r2SCAN predicts that a substitutional bromine impurity at the selenium site in MgAl2Se4 in I-42m, no. 121 (1 in every 20 substituted) has a lattice parameter a of 5.523 angstrom, a unit cell dimension c of 11.76 angstrom, a ⟨d⟩ from the doped site to its 3 NNs of 2.618 angstrom and a change in cell volume per atom of 1.245 %.